* amorphous InGaZnO4 containing an H_i defect, 168-atom sample no. 7: HISS (remark: a learned potential made the glass; the activation energy is too high, to judge by measurements) long-range migration barrier from the deepest site (charge +1) 1.17 eV